First-principles data

Task: estimate the HSE result for an N vacancy in the near-interface region of SiO2 on polar-face Al0.25Ga0.75N (Al0.25Ga0.75N side of interface 2, the N-face (000-1) of Al0.25Ga0.75N facing SiO2, 5.8 Å in, 2 Al and 2 Ga neighbours) (remark: one site in one model; this method missed its lab check).
Answer: isotropic part of the 69Ga hyperfine tensor at the atom with the largest spin, charge state 0 1514.0 MHz

Q: What does HSE give for Ga_As near the HfO2/GaAs(110) interface (at 1.1 Å into GaAs off interface 1, the GaAs (110) upper face bordering HfO2, with bonds to 3 Ga and 1 Hf) (remark: one site in one model; this method missed its lab check)?
A: The isotropic part of the 69Ga hyperfine tensor at the atom with the largest spin, charge state -1 is 383.7 MHz.

Task: estimate the HSE result for an N vacancy with added H and F near the interface of Si3N4 on the polar faces of GaN (1.2 Å into the amorphous Si3N4 from interface 1, the Ga face, (0001), of GaN against Si3N4) (remark: one site in one model; this method missed its lab check).
Answer: isotropic part of the 69Ga hyperfine tensor at the atom with the largest spin, charge state 0 2006.8 MHz

Task: estimate the HSE result for an As vacancy near the interface of pseudomorphic Al0.25Ga0.75As on GaAs(001) (0.7 Å into the GaAs from interface 1, at a site bonded to 4 Ga) (remark: one site in one model; the defect moves or rebonds away from this site; this method missed its lab check).
Answer: isotropic part of the 69Ga hyperfine tensor at the atom with the largest spin, charge state -2 -156.6 MHz

Q: What does HSE give for an N vacancy near the interface of Si3N4 on the polar faces of Al0.25Ga0.75N (1.4 Å into the Al0.25Ga0.75N from interface 1, the metal face, (0001), of Al0.25Ga0.75N against Si3N4, at a site bonded to 4 Ga) (remark: one site in one model; this method missed its lab check)?
A: The isotropic part of the 69Ga hyperfine tensor at the atom with the largest spin, charge state +2 is 10.4 MHz.

Q: What does HSE give for H interstitial in the interfacial region of amorphous SiO2 on the (-201) surface of β-Ga2O3 (host a-SiO2, depth from interface 2: 1.5 Å, bonded neighbors: 1 O at q = +1, 1 Ga at q = -1) (remark: one site in one model; the H stays a proton, with its electrons on the stack's own atoms; this method missed its lab check)?
A: The isotropic part of the 69Ga hyperfine tensor at the atom with the largest spin, charge state 0 is 4589.6 MHz.

Q: What does HSE give for an O vacancy with added H near the interface of amorphous Al2O3 on β-Ga2O3(-201) (6.0 Å into the β-Ga2O3 from interface 1) (remark: one site in one model; the passivant doesn't stay bonded at the defect; this method missed its lab check)?
A: The isotropic part of the 69Ga hyperfine tensor at the atom with the largest spin, charge state +2 is 1376.0 MHz.